Pt (Fm-3m) was studied in PBEsol + spin-orbit coupling, where its ħω_ln equals 12 meV, its ħω̄_2 equals 13 meV, its λ⟨ω²⟩ equals 81 meV², its phonon energy at 50% of the integrated e-ph coupling strength λ equals 12 meV and its ħω_max equals 24 meV. SnCrO₄ (P2₁/c, monoclinic) was studied in r2SCAN+U and HSE06, where its electronic contribution to the dielectric constant equals 6.30, its ionic permittivity equals 21.9, its optical index n equals 2.51, its linear birefringence equals 0.222, its optical reflectivity at photon energies below Eg equals 0.185 and its αe equals 9.84 Å³ per formula unit. sulvanite VCu₃S₄ (P4̄3m, cubic) was studied in r2SCAN, where its dω/dP of the highest-frequency phonon equals 1.4 cm-1/GPa, its −∂ln ν/∂ln V for the topmost phonon mode equals 0.14, its lowest mode gamma of vibrations at 50 cm-1 or higher equals -0.1 and its bulk modulus equals 47 GPa. Within HSE06 + spin-orbit coupling, hole carriers in RhBiO₃ (Pnma, orthorhombic) is found to have a 300 K Seebeck coefficient when doped to 1e+18 carriers per cubic centimeter of 683 uV/K, a 300 K Seebeck coefficient when doped to 1e+19 carriers per cubic centimeter of 485 uV/K, a 300 K Seebeck coefficient when doped to 1e+20 carriers per cubic centimeter of 289 uV/K and a 300 K Seebeck coefficient when doped to 1e+21 carriers per cubic centimeter of 109 uV/K.